Calculated properties

Within SevenNet-l3i5 (machine-learned potential), Sr2SbAsO6 (space group C2/m) (remark: doubtful: the cell and its end members may not have kept one structure) is found to have an energy of mixing from SrSbO3 and SrAsO3 in the C2/m structure of -10.87 meV/atom.